Task: estimate the hybrid DFT (HSE06) result for Cs2ThBr6 in Fm-3m.
Answer: theoretical minimum direct band gap 5.25 eV

Q: What does hybrid DFT (HSE06) give for NaLa2AuO4 in C222?
A: The theoretical minimum direct band gap is 1.93 eV.

Q: What does r²SCANh give for ZnB2P2S in Cc?
A: The theoretical minimum direct band gap is 2.86 eV and the D_calc is 3.60 g/cm³.

Q: What does hybrid DFT (HSE06) give for Ra3Tm4O9 in R-3 (remark: 4f levels left out)?
A: The theoretical minimum direct band gap is 4.72 eV.

Task: estimate the DFT (r2SCAN) result for Na2PbP4O12 in I4/mcm.
Answer: theoretical minimum direct band gap 5.86 eV

Task: estimate the hybrid DFT (HSE06) result for KSr2ScSe4 in C2/m.
Answer: theoretical minimum direct band gap 2.62 eV

Task: estimate the PBE0 result for RbIO4 in I41/a.
Answer: theoretical minimum direct band gap 5.50 eV, D_calc 3.86 g/cm³ and signed distance to the hull of all other phases (positive above) 99 meV per atom
Experimentally, RbIO4 (I41/a) has a density of 3.918 g/cm³ (289 K).

Q: What does hybrid DFT (HSE06) give for ZnGaAlTe4 in I-4?
A: The theoretical minimum direct band gap is 2.47 eV.

Task: estimate the hybrid DFT (HSE06) result for NbIBr3 in P-1.
Answer: theoretical minimum direct band gap 1.39 eV

Task: estimate the r²SCAN+U result for CuMn2F6 in P2/c.
Answer: theoretical minimum direct band gap 1.14 eV

Task: estimate the hybrid DFT (HSE06) result for Rb2Pt3Te4 in Fmmm.
Answer: theoretical minimum direct band gap 1.62 eV

Q: What does hybrid DFT (HSE06) give for HeFe2F6 in Fm-3m?
A: The theoretical minimum direct band gap is 5.57 eV and the D_calc is 3.32 g/cm³.